Simulation summary

| formula | case | method | remark | segregation energy of the most favorable segregation site, with respect to an interstitial site in bulk TiSi2 (negative for binding) [eV] |
|---|---|---|---|---|
| interstitial N at the coincidence interface of C54 TiSi2(001) with two sheets of graphene | one solute atom per 0.59 nm², matched at 1:4 surface cells, rotated by 0.1°, graphene strained by -2.8% and -3.4%, with a the shortest axis and c the longest | rev-vdW-DF2 | not checked against measurements; an idealized interface, with no sites tried inside the graphene | -1.71 |
| interstitial N at the coincidence interface of C54 TiSi2(001) with Si-terminated 3C-SiC(111) | one solute atom per 0.59 nm², matched at 3:7 surface cells, rotated by 10.7°, SiC strained by 1.6% and 1%, with a the shortest axis and c the longest | r²SCAN | not checked against measurements; an idealized interface, with no sites tried inside the SiC | -2.58 |
| interstitial hydrogen at the (113) twin boundary in C54 TiSi2 | one solute atom per 0.72 nm², with a the shortest axis and c the longest | RPBE | not checked against measurements | -0.57 |
| interstitial H at the coherent interface of C54 TiSi2(001) with O-terminated α-quartz SiO2(0001) | one solute atom per 0.59 nm², matched at 1:1 surface cells, rotated by 0.1°, SiO2 strained by -2.9% and -3.4%, with a the shortest axis and c the longest | RPBE | not checked against measurements; an idealized interface, with no sites tried inside the SiO2 | -0.53 |